{"compound": "scandia (Sc₂O₃)", "space_group": "R-3c", "system": "temperature: 900, bands: hse06, carriers: electrons, doping: 19", "method": "phonons at Γ and the response to a field (r²SCAN)", "static dielectric constant ε_s (AMSET input)": 19.0, "effective polar optical phonon energy ħω_po [meV]": 86}
{"compound": "zinc hydride (ZnH₂)", "space_group": "P4₂/mnm", "system": "temperature: 300, bands: hse06, carriers: electrons, doping: 19", "method": "phonons at Γ and the response to a field (r²SCAN)", "static dielectric constant ε_s (AMSET input)": 27.4, "effective polar optical phonon energy ħω_po [meV]": 101}
{"compound": "Ag₂MgSnTe₄", "space_group": "I-4", "system": "temperature: 900, carriers: electrons, doping: 19", "method": "phonons at Γ and the response to a field (r²SCAN+rVV10)", "static dielectric constant ε_s (AMSET input)": 11.3, "effective polar optical phonon energy ħω_po [meV]": 21}
{"compound": "CdTe₃Zn₂", "space_group": "Cc", "system": "temperature: 600, bands: hse06, carriers: holes, doping: 19", "method": "phonons at Γ and the response to a field (r²SCAN)", "static dielectric constant ε_s (AMSET input)": 10.7, "effective polar optical phonon energy ħω_po [meV]": 23}
{"compound": "B-V2O5", "space_group": "C2/c", "system": "temperature: 900, carriers: electrons, doping: 19", "method": "phonons at Γ and the response to a field (r²SCAN+rVV10)", "static dielectric constant ε_s (AMSET input)": 83.6, "effective polar optical phonon energy ħω_po [meV]": 78}
{"compound": "CdSb₂Zn", "space_group": "P2₁/c", "method": "phonons at Γ and the response to a field (r²SCAN)", "static dielectric constant ε_s (AMSET input)": 30.0, "effective polar optical phonon energy ħω_po [meV]": 12}
{"compound": "CaN₂Sn₂", "space_group": "R-3m", "system": "temperature: 600, bands: hse06, carriers: holes, doping: 19", "method": "phonons at Γ and the response to a field (r²SCAN)", "static dielectric constant ε_s (AMSET input)": 15.7, "effective polar optical phonon energy ħω_po [meV]": 61}
{"compound": "rock-salt scandium nitride", "method": "phonons at Γ and the response to a field (r²SCAN)", "static dielectric constant ε_s (AMSET input)": 50.0, "effective polar optical phonon energy ħω_po [meV]": 81}
{"compound": "BaCa₃Se₄", "space_group": "R-3m", "system": "temperature: 300, bands: hse06, carriers: holes, doping: 19", "method": "phonons at Γ and the response to a field (r²SCAN+rVV10)", "static dielectric constant ε_s (AMSET input)": 11.4, "effective polar optical phonon energy ħω_po [meV]": 29}
{"compound": "Ba₃MgS₃Te₂", "space_group": "P-62m", "system": "temperature: 600, bands: hse06, carriers: electrons, doping: 19", "method": "phonons at Γ and the response to a field (r²SCAN+rVV10)", "static dielectric constant ε_s (AMSET input)": 13.8, "effective polar optical phonon energy ħω_po [meV]": 23}
{"compound": "CuAsTe2", "space_group": "Pnma", "system": "temperature: 600, bands: hse06, carriers: holes, doping: 19", "method": "phonons at Γ and the response to a field (r²SCAN+rVV10)", "static dielectric constant ε_s (AMSET input)": 42.7, "effective polar optical phonon energy ħω_po [meV]": 14}
{"compound": "digallium pentatelluride (Ga₂Te₅)", "space_group": "P2₁/c", "method": "phonons at Γ and the response to a field (r²SCAN+rVV10)", "static dielectric constant ε_s (AMSET input)": 25.1, "effective polar optical phonon energy ħω_po [meV]": 16}